r2SCAN+rVV10 gives the cubic RbPd$_{2}$(111) surface (Fd$\bar{3}$m) (alternate slab termination) a surface energy σ of 0.76 J/m2.
r2SCAN+rVV10 predicts that the tetragonal BaNi$_{2}$As$_{2}$(101) surface (ISPIN = 1) has a surface energy σ of 0.92 J/m2.
r2SCAN+rVV10 gives monoclinic CuReO$_{4}$ (P2/c) a total magnetic moment per atom of 0.00 μB per atom.
r²SCAN gives orthorhombic GaRhCl$_{6}$ (Fdd2) a r2SCAN electronic dielectric constant of 4.01.
r²SCAN gives the (001) surface of tetragonal ZrOS (P4/nmm) a surface energy σ of 0.47 J/m2.
r²SCAN predicts that cubic Y$_{2}$CdO$_{4}$ (Fd$\bar{3}$m) has a total magnetic moment per atom of 0.00 μB per atom.
r²SCAN gives monoclinic KSiHSe (C2/m) a ρ of 2.68 g cm⁻³, an energy relative to competing phases of 42 meV per atom and an atomisation energy per atom of 3.28 eV atom⁻¹.
r²SCAN gives tetragonal ZrIr$_{2}$Si$_{2}$ (P4/nmm) a cell volume per atom of 15.7 Å³ per atom.
r²SCAN gives BaTa2O3(AsO4)2 (Cm) a ΔE$_{f}$ of -2.45 eV atom⁻¹.
r²SCAN gives tetragonal KHf$_{4}$Os$_{3}$Au$_{2}$ (P4/mmm) a cell volume per atom of 19.3 Å³ per atom.
r²SCAN gives the (110) surface of Pt2ZnAl (Fm-3m) a vacuum work function of 4.99 eV.
PBE predicts that CeOs2 (Fd-3m) has a ΔE$_{f}$ of -0.21 eV atom⁻¹.
r²SCAN gives rhombohedral MgTl (R$\bar{3}$m) a ΔE$_{f}$ of -0.02 eV atom⁻¹. Experiment gives MgTl (Pm-3m) a formation enthalpy of -12 kcal/mol, or -0.26 eV/atom (298 K).
VASP (PBE, half hole) gives the +1%-strained H$_{3}$CO–Si(O)(O)–O–Si–Br dimer structure an O 1s CLS of 0.51 eV and a Si 2p CLS (right atom) of 1.62 eV.
a learned potential, on slabs that it relaxed and DFT didn't predicts that trigonal CaNdNi$_{2}$ (P3m1) has a mean surface energy γ of the equilibrium morphology (slabs relaxed by ML force field, not by DFT) of 0.77 J/m2, a relative area of the predominant {hkl} family on the equilibrium crystal shape (ECS), from MLIP-optimized slabs without DFT reoptimization of 53 %, a Wulff shape flatness (MLIP-relaxed slabs, no DFT relaxation) of 2.4, an elongation of the Wulff construction from slabs optimized with a machine learning interatomic potential but not with DFT of 1 and a sphericity of the equilibrium crystal shape from slabs relaxed with a machine-learning potential rather than DFT of 0.81.
r²SCAN predicts that Rh3Ga3Ge4 (R-3m) has a ρ of 8.20 g cm⁻³, an energy relative to competing phases of 96 meV per atom, an atomisation energy per atom of 4.39 eV atom⁻¹ and a DOS at E$_{F}$ of 0.24 per eV per atom.